DFT results

A copper-on-platinum substitution (site 2 of 2) in PtPdS2 (Pmm2, No. 25) (1-in-8 replacement) was studied in DFT (PBEsol), where its calculated highest occupied to lowest unoccupied eigenvalue gap equals 0.000 eV.

Within vdW-DF-C09, the (100) surface of YNbO4 (P21) (5.1 Å film) is found to have an electron affinity of 3.98 eV.

Al2NiCo(110) (P4/mmm, No. 123) (film thickness 11.9 Å) was studied in DFT (PBE), where its electronic density of states near the Fermi level (within about 0.2 eV) equals 0.564 states/eV per atom.

CoW2B2(100) (Immm, No. 71) (film thickness 6.3 Å) was studied in DFT (PBEsol), where its calculated energy gap equals 0.00 eV.